Simulation summary

## NH₃ adsorbed on an α-cristobalite SiO₂(101) slab carrying 4.9 F per nm², coverage 0.61 per nm², intact
RPA+rSE@PBEsol//r2SCAN+rVV10 results
remark: not checked against measurements
adsorption energy (negative if bound): -0.30 eV

## Hf(OMe)4 adsorbed on amorphous HfO2 with 6.7 OH per nm², coverage 0.84 per nm², intact
HSE06-D3//r2SCAN+rVV10 results
remark: not checked against measurements; one small patch, and a learned potential made the glass; counts from the monomer, though the vapour can be largely dimers
adsorption energy (negative if bound): -3.30 eV